1. AgAu3Zn8 [Fmmm, orthorhombic]: DFT (r2SCAN) optical absorption per unit volume of a small spherical particle in water between 400 and 700 nm 18 μm²/μm³, optical absorption per unit volume of a small spherical particle in water between 700 and 1350 nm 2.2 μm²/μm³
2. Cu3AuGe [Cmcm]: DFT (r2SCAN) optical absorption per unit volume of a small spherical particle in water between 400 and 700 nm 19 μm²/μm³, optical absorption per unit volume of a small spherical particle in water between 700 and 1350 nm 3.3 μm²/μm³
3. Sb2ScY [P4/mmm, tetragonal]: r2SCAN+rVV10 optical absorption per unit volume of a small spherical particle in water between 400 and 700 nm 13 μm²/μm³, optical absorption per unit volume of a small spherical particle in water between 700 and 1350 nm 4.5 μm²/μm³
4. Mg5Pt4Sn [P4/mmm, tetragonal]: DFT (r2SCAN) optical absorption per unit volume of a small spherical particle in water between 400 and 700 nm 17 μm²/μm³, optical absorption per unit volume of a small spherical particle in water between 700 and 1350 nm 3.2 μm²/μm³